Simulation summary

When Na2CdCl4 [Pbam] is calculated with r2SCAN+rVV10, the change of the mean refractive index with pressure is 12.46 10⁻³ per GPa, the largest stress-optic coefficient is 7.5 per TPa, the largest acousto-optic figure of merit for longitudinal sound is 6.35 10⁻¹⁵ s³/kg and the largest Brillouin figure n⁷p²/ρv is 131.7 10⁻⁹ m² s/kg. When RbCuO [Cmcm] is calculated with r2SCAN+rVV10, the change of the mean refractive index with pressure is 28.00 10⁻³ per GPa, the largest stress-optic coefficient is 60.52 per TPa and the largest acousto-optic figure of merit for longitudinal sound is 202.1 10⁻¹⁵ s³/kg. We ran r²SCAN on ordered Na1.75Li0.25O [R3m, #160] and found that its change of the mean refractive index with pressure is -4.77 10⁻³ per GPa, its largest stress-optic coefficient is 7.07 per TPa, its largest acousto-optic figure of merit for longitudinal sound is 2.28 10⁻¹⁵ s³/kg and its largest Brillouin figure n⁷p²/ρv is 74.7 10⁻⁹ m² s/kg. We ran r2SCAN+rVV10 on orthorhombic CsAgCl2 and found that its change of the mean refractive index with pressure is 23.55 10⁻³ per GPa, its largest stress-optic coefficient is 32.48 per TPa, its largest acousto-optic figure of merit for longitudinal sound is 32.6 10⁻¹⁵ s³/kg and its largest Brillouin figure n⁷p²/ρv is 410.5 10⁻⁹ m² s/kg. We ran r2SCAN+rVV10 on CsInSBr2 [Cmce] and found that its change of the mean refractive index with pressure is 56.35 10⁻³ per GPa, its largest acousto-optic figure of merit for longitudinal sound is 105.2 10⁻¹⁵ s³/kg and its largest Brillouin figure n⁷p²/ρv is 651 10⁻⁹ m² s/kg. We ran r2SCAN+rVV10 on RbAuBr4 [P21/c] and found that its change of the mean refractive index with pressure is 102.11 10⁻³ per GPa, its largest stress-optic coefficient is 159.62 per TPa, its largest acousto-optic figure of merit for longitudinal sound is 690.14 10⁻¹⁵ s³/kg and its largest Brillouin figure n⁷p²/ρv is 3664 10⁻⁹ m² s/kg. When Tl2MoO4 [C2, #5] is calculated with r²SCAN, the change of the mean refractive index with pressure is 52.04 10⁻³ per GPa, the largest stress-optic coefficient is 60.26 per TPa, the largest acousto-optic figure of merit for longitudinal sound is 203.56 10⁻¹⁵ s³/kg and the largest Brillouin figure n⁷p²/ρv is 872.2 10⁻⁹ m² s/kg. When K2MgF4 [I4/mmm, #139] is calculated with r²SCAN, the change of the mean refractive index with pressure is 4.08 10⁻³ per GPa, the largest stress-optic coefficient is 1.26 per TPa, the largest acousto-optic figure of merit for longitudinal sound is 0.53 10⁻¹⁵ s³/kg and the largest Brillouin figure n⁷p²/ρv is 23.9 10⁻⁹ m² s/kg.